{"compound": "InGaZnO4 quenched into the amorphous state at 270 K ps⁻¹", "system": "O atom (bonded to 1 Ga and 2 Zn; 2.92 Å from the defect) at interstitial H (charge -1; as H on metal; nearest metals Zn at 1.6 Å, In at 1.8 Å, Zn at 3.0 Å, Ga at 3.2 Å and In at 3.3 Å)", "method": "HSE06 on r2SCAN geometries", "remark": "such values missed their lab check; a learned potential made the glass; usually not the lowest form at this charge; includes a lasting rearrangement of the glass", "NQCC C_Q for ¹⁷O [MHz]": -4.75}